ordered CsAgZn₀.₅Hg₀.₅Se₂ (space group C222, #21) was studied in HSE03+SOC, where its calculated band gap equals 0.95 eV.